{"compound": "In-Ga-Zn oxide (amorphous, 3:2:1 metal atomic ratio)", "system": "O atom (bonded to 3 In and 1 Ga; 3.05 Å from the defect) at an O vacancy (charge 0; the missing O was bonded to 3 In and 1 Zn; nearest metals In at 1.9 Å, Zn at 1.9 Å, In at 2.1 Å, In at 3.2 Å and Zn at 3.5 Å)", "method": "HSE06 on r2SCAN geometries", "remark": "such values missed their lab check; a learned potential made the glass; it may ionize in a larger cell", "NQCC C_Q for ¹⁷O [MHz]": -2.09}
{"compound": "amorphous In-Ga-Zn oxide (In:Ga:Zn = 1:3:6)", "system": "O atom (bonded to 1 In and 3 Zn; 2.94 Å from the defect) at an O vacancy with one H 4.2 Å away (charge -1; as H on metal; the missing O was bonded to 1 Ga and 3 Zn; the metals nearest to the vacant site are Zn at 1.4 Å, Zn at 1.4 Å, Zn at 1.6 Å, Zn at 3.4 Å and Zn at 3.4 Å)", "method": "r²SCAN", "remark": "such values missed their lab check; a learned potential made the glass; metals trap two of the electrons, and in HSE06 such forms are almost never as stable as charge +1", "NQCC C_Q for ¹⁷O [MHz]": -1.76, "asymmetry ηQ of the quadrupole coupling tensor": 0.79}
{"compound": "amorphous In-Ga-O with In:Ga = 2:1", "system": "O atom (bonded to 3 In and 1 Ga; 2.97 Å from the defect) at an O vacancy (charge +2; the missing O was bonded to 2 In and 1 Ga; nearest metals In at 2.2 Å, In at 2.2 Å, Ga at 2.9 Å, In at 3.1 Å and Ga at 3.2 Å)", "method": "HSE06 on r2SCAN geometries", "remark": "such values missed their lab check; a learned potential made the glass", "NQCC C_Q for ¹⁷O [MHz]": -1.33}
{"compound": "amorphous In-Zn-O with In:Zn = 1:3", "system": "O atom (bonded to 3 In and 1 Zn; 3.75 Å from the defect) at an O vacancy with one H 2.4 Å away (charge -1; as H on metal; the missing O was bonded to 1 In and 3 Zn; the metals nearest to the vacant site are In at 1.7 Å, Zn at 1.8 Å, Zn at 2.0 Å, Zn at 2.3 Å and In at 3.3 Å)", "method": "HSE06 on r2SCAN geometries", "remark": "such values missed their lab check; a learned potential made the glass; it may ionize in a larger cell; metals trap two of the electrons, and in HSE06 such forms are almost never as stable as charge +1", "NQCC C_Q for ¹⁷O [MHz]": -2.38}
{"compound": "In-Ga-Zn oxide (amorphous, 2:3:1 metal atomic ratio)", "system": "O atom (bonded to 1 In and 2 Ga; 3.22 Å from the defect) at an O vacancy (charge +2; the missing O was bonded to 2 In and 2 Zn; nearest metals In at 1.8 Å, Zn at 2.0 Å, Zn at 2.3 Å, In at 3.0 Å and Ga at 3.3 Å)", "method": "LAK on r2SCAN geometries", "remark": "such values missed their lab check; a learned potential made the glass", "NQCC C_Q for ¹⁷O [MHz]": 4.99}
{"compound": "In-Ga-Zn oxide (amorphous, 3:1:1 metal atomic ratio)", "system": "O atom (bonded to 1 In, 1 Ga and 1 Zn; 3.80 Å from the defect) at an O vacancy holding one H (charge +1; as H on metal; the missing O was bonded to 2 In and 1 Ga; nearest metals Ga at 1.8 Å, In at 2.1 Å, In at 2.6 Å, In at 3.2 Å and In at 3.7 Å)", "method": "r²SCAN", "remark": "such values missed their lab check; a learned potential made the glass; the sign means little, as η is near 1", "NQCC C_Q for ¹⁷O [MHz]": 5.16, "asymmetry ηQ of the quadrupole coupling tensor": 0.90}
{"compound": "amorphous Ga-Zn oxide (Ga:Zn = 1:1)", "system": "O atom (bonded to 3 Ga; 3.59 Å from the defect) at interstitial H (charge -1; as H on metal; nearest metals Zn at 1.6 Å, Zn at 1.8 Å, Ga at 3.1 Å, Ga at 3.1 Å and Zn at 3.3 Å)", "method": "r²SCAN", "remark": "such values missed their lab check; a learned potential made the glass; usually not the lowest form at this charge", "NQCC C_Q for ¹⁷O [MHz]": 5.17, "asymmetry ηQ of the quadrupole coupling tensor": 0.09}
{"compound": "amorphous In-Zn-O with In:Zn = 1:2", "system": "O atom (bonded to 1 In and 2 Zn; to 1 In and 3 Zn without the defect; 2.41 Å from the defect) at an O vacancy (charge +2; the missing O was bonded to 2 In and 1 Zn; nearest metals In at 2.1 Å, Zn at 2.2 Å, In at 2.3 Å, Zn at 2.6 Å and Zn at 3.2 Å)", "method": "HSE06 on r2SCAN geometries", "remark": "such values missed their lab check; a learned potential made the glass", "NQCC C_Q for ¹⁷O [MHz]": 2.80}
{"compound": "amorphous In-Zn-O with In:Zn = 2:1", "system": "O atom (bonded to 4 In; 3.79 Å from the defect) at interstitial H (charge +1; as a hydroxyl; nearest metals In at 2.6 Å, In at 2.6 Å, In at 2.6 Å, In at 2.7 Å and Zn at 2.8 Å)", "method": "HSE06 on r2SCAN geometries", "remark": "such values missed their lab check; a learned potential made the glass; includes a lasting rearrangement of the glass", "NQCC C_Q for ¹⁷O [MHz]": -3.29}
{"compound": "In-Ga-Zn oxide (amorphous, 1:3:2 metal atomic ratio)", "system": "O atom (bonded to 1 In and 2 Ga; 2.98 Å from the defect) at an O vacancy with one H 3.9 Å away (charge -1; as H on metal; the missing O was bonded to 1 Ga and 3 Zn; the metals nearest to the vacant site are Ga at 1.6 Å, Zn at 1.6 Å, Ga at 2.0 Å, Ga at 3.2 Å and Ga at 3.3 Å)", "method": "HSE06 on r2SCAN geometries", "remark": "such values missed their lab check; a learned potential made the glass; it may ionize in a larger cell; metals trap two of the electrons, and in HSE06 such forms are almost never as stable as charge +1", "NQCC C_Q for ¹⁷O [MHz]": 5.28}
{"compound": "In-Ga-Zn oxide (amorphous, 2:1:3 metal atomic ratio)", "system": "O atom (bonded to 2 In and 2 Zn at 1.94 to 2.28 Å), pristine, quenched model 6", "method": "r²SCAN", "remark": "such values missed their lab check; a learned potential made the glass", "NQCC C_Q for ¹⁷O [MHz]": 1.54, "asymmetry ηQ of the quadrupole coupling tensor": 0.89}
{"compound": "In-Ga-Zn oxide (amorphous, 5:1:3 metal atomic ratio)", "system": "O atom (bonded to 2 In and 1 Ga; 3.22 Å from the defect) at an O vacancy holding one H (charge +1; as H on metal; the missing O was bonded to 4 In; nearest metals In at 2.0 Å, In at 2.0 Å, In at 2.3 Å, In at 3.6 Å and In at 3.6 Å)", "method": "LAK on r2SCAN geometries", "remark": "such values missed their lab check; a learned potential made the glass", "NQCC C_Q for ¹⁷O [MHz]": 4.37}
{"compound": "amorphous Ga-Zn-O with Ga:Zn = 1:2", "system": "O atom (bonded to 1 Ga and 3 Zn; 3.09 Å from the defect) at an O vacancy holding two H (charge +2; as one H on metal and a hydroxyl; the missing O was bonded to 4 Zn; nearest metals Zn at 1.8 Å, Zn at 1.9 Å, Zn at 2.1 Å, Zn at 2.4 Å and Zn at 3.4 Å)", "method": "LAK on r2SCAN geometries", "remark": "such values missed their lab check; a learned potential made the glass", "NQCC C_Q for ¹⁷O [MHz]": 2.04}
{"compound": "amorphous In-Ga-O with In:Ga = 1:5", "system": "O atom (bonded to 2 In and 2 Ga; 2.47 Å from the defect) at interstitial H (charge -1; as H on metal; nearest metals Ga at 1.7 Å, In at 1.8 Å, Ga at 2.3 Å, In at 2.8 Å and Ga at 3.6 Å)", "method": "LAK on r2SCAN geometries", "remark": "such values missed their lab check; a learned potential made the glass; usually not the lowest form at this charge", "NQCC C_Q for ¹⁷O [MHz]": 1.44}
{"compound": "In-Ga-Zn oxide (amorphous, 3:1:2 metal atomic ratio)", "system": "O atom (bonded to 3 In and 1 Zn; 2.80 Å from the defect) at an O vacancy with one H 2.1 Å away (charge -1; as H on metal; the missing O was bonded to 3 In; the metals nearest to the vacant site are In at 1.8 Å, In at 2.1 Å, In at 2.5 Å, In at 3.7 Å and In at 3.7 Å)", "method": "LAK on r2SCAN geometries", "remark": "such values missed their lab check; a learned potential made the glass; the structure isn't a minimum in HSE06; it may ionize in a larger cell; metals trap two of the electrons, and in HSE06 such forms are almost never as stable as charge +1", "NQCC C_Q for ¹⁷O [MHz]": -1.82}
{"compound": "In-Ga-Zn oxide (amorphous, 1:4:1 metal atomic ratio)", "system": "O atom (bonded to 2 Ga and 1 Zn; to 3 Ga and 1 Zn without the defect; 2.78 Å from the defect) at an O vacancy holding one H (charge -1; as H on metal; the missing O was bonded to 1 In and 3 Ga; nearest metals Ga at 1.8 Å, Ga at 2.0 Å, In at 2.5 Å, Ga at 2.5 Å and Ga at 3.1 Å)", "method": "r²SCAN", "remark": "such values missed their lab check; a learned potential made the glass; metals trap two of the electrons, and in HSE06 such forms are almost never as stable as charge +1", "NQCC C_Q for ¹⁷O [MHz]": 4.23, "asymmetry ηQ of the quadrupole coupling tensor": 0.65}